Computed values

When a (010) slab of AuLiTe₄ (P2/c, monoclinic) (film thickness 8.8 Å) is calculated with DFT (PBE), the computed lowest direct band-gap energy E_dir is 0.899 eV.
When Sc₂YInO₆ (R3, rhombohedral) is calculated with DFT (PBEsol), the B_0 is 168 GPa.
We ran hybrid DFT (HSE06) on PbZnTe₂ (P6₃mc, hexagonal) and found that its computed lowest direct band-gap energy E_dir is 1.031 eV.
When a (001) thin film of Rb₂CaH₄ (~15 Å thick, outermost H replaced by Br) is calculated with hybrid DFT (HSE06), the E_vac − E_VBM is 6.6 eV.
When Cd₃HgTe₄ (P4̄3m, cubic) is calculated with hybrid DFT (HSE06) (remark: doubtful: it includes the strain energy of another functional's geometry), the ΔH_mix relative to CdTe (F4̄3m) and HgTe (F4̄3m) is 3.309 meV per atom.
We ran MACE-MPA-0 (machine-learned potential) on Cd2HgZn2Te5 (Cm) and found that its transverse wave speed c_T in a polycrystalline solid is 1.607 km/s and its Debye characteristic temperature from elastic data is 165.7 K.
When LiGaS2 (Pna21) is calculated with PET-OMat-S (machine-learned potential), the formation enthalpy is -1.0 eV atom⁻¹.
When a v_P× center (site 2 of 2) in Ga₅N₂P₂As (R3m, rhombohedral) (pure-element reservoirs, 40-atom supercell) is calculated with PET-OMAD-S (machine-learned potential), the defect formation enthalpy ΔH_f is 2.2 eV.
We ran PW91 on a (0001) film of Al3Ni2 (about 10 Å thick) and found that its computed VBM–CBM gap is 0.0 eV.
When a sheet of GaSe (P-6m2) (2 layers) is calculated with MACE-MPA-0+D3(BJ) (machine-learned potential), the cleavage energy is 0.3 J m⁻².
We ran DFT (PBE) on a Li_Zn center (site 2 of 3) in MgZn₃O₄ (P3m1, trigonal) (biaxial ε_∥ = -2% on (0001), doping level 1/12) (remark: doubtful: it includes the strain energy of another functional's geometry) and found that its ΔE_sub is 0.6 eV.
We ran WC on a (112̄0) slab of NiTeSe (P3m1, trigonal) (film thickness 5.6 Å) and found that its density of states within about 0.2 eV of the Fermi energy is 0.769 states/eV per atom.
When ScAl₃N₄ (Pm3̄m, cubic) is calculated with DFT (PBE), the computed VBM–CBM gap is 2.1 eV.
We ran DFT (r2SCAN) on TiSnSiO₆ (P1, triclinic) and found that its formation enthalpy is -2.6 eV atom⁻¹.
When a (010) slab of SnSi₂CGe₂ (Cm, monoclinic) (film thickness 5.5 Å) is calculated with DFT-LDA, the work function Φ is 4.6 eV.
When the (010) surface of Mg2ZnO3 (Immm) (8.6 Å film) is calculated with MACE-MPA-0 (machine-learned potential), the surface formation energy is 0.7 J m⁻².
We ran DFT (PBEsol) on the (001) surface of Ta2Mo (Fmmm) (6.8 Å film) and found that its computed VBM–CBM gap is 0.0 eV.
We ran PBE+D3(BJ) on NdLaBr4 (C2/m) and found that its average layer-to-layer distance is 6.225 Å.
When NiCuSe2S2 (P2/m) is calculated with DFT (PBEsol), the lattice parameter a is 4.787 Å, the b is 3.638 Å, the unit cell dimension c is 5.752 Å, the volumetric mass density is 5.708 g cm⁻³, the average nearest-neighbor distance is 2.284 Å and the cell angle beta (conventional cell) is 90.54 deg.
We ran DFT (PBEsol) on a (001) slab of wolframite-type scandium tantalate (P2/c, monoclinic) (film thickness 7.6 Å) and found that its surface formation energy is 1.6 J m⁻².
We ran DFT (r2SCAN) on a nanosheet of Al₈Te₄Se₃S (remark: doubtful) and found that its E_vac − E_VBM is 5.5 eV.
When a (110) slab of PdNi₃ (Pmmm, orthorhombic) (film thickness 6.2 Å) is calculated with DFT (PBEsol), the work function Φ is 5.2 eV.
We ran MS2 on AlGa₃P₄ (P4̄3m, cubic) and found that its V/N is 21 A^3/atom.
We ran DFT (PBEsol) on a (112̄0) slab of Ge₂SiC (P3m1, trigonal) (film thickness 5.3 Å) (remark: doubtful) and found that its density of states within about 0.2 eV of the Fermi energy is 0.199 states/eV per atom.
When a (112̄0) slab of Sc₂O₃ (scandium oxide) (R3m, rhombohedral) (film thickness 5.1 Å) is calculated with SevenNet-l3i5+D3(BJ) (machine-learned potential), the surface formation energy is 1.3 J m⁻².
When a (010) slab of SiGe (Amm2, orthorhombic) (9.9 Å layer with hydrogen surface passivation) is calculated with MACE-MPA-0 (machine-learned potential), the surface formation energy with respect to the bulk and H₂ molecules is 0.182 J m⁻².
We ran DFT-LDA on InGaAl2O6 (Cm) and found that its hole effective mass m_h* harmonically averaged over directions is 2.612 m_0.
We ran DFT (PBEsol) on a Ti_Sc center (site 1 of 2) in Sc₂InN₃ (P3̄m1, trigonal) (1 out of 12) (remark: doubtful: it includes the strain energy of another functional's geometry) and found that its ΔE_sub is 0.6 eV.
When a (100) slab of Mn₂As (dimanganese arsenide) (P4/nmm, tetragonal) (film thickness 8.9 Å) is calculated with WC, the net magnetic moment μ is 1.8 μB/atom.
When a nanosheet of InGaSeTe (Cm, monoclinic) (number of layers: 1) is calculated with optB88-vdW (remark: doubtful), the E_vac − E_VBM is 5.6 eV.
We ran DFT (r2SCAN) on a (100) slab of YNi₂Si₂ (I4/mmm, tetragonal) (film thickness 5.9 Å) and found that its work function Φ is 4.2 eV.
We ran DFT (PBEsol) on a Bi_Sn center (site 2 of 2) in MgZnSn₂O₆ (R3, rhombohedral) (1 out of 8) and found that its net spin magnetisation per cell is 0.924 Bohr magnetons and its maximum atom-resolved spin moment is 0.144 Bohr magnetons.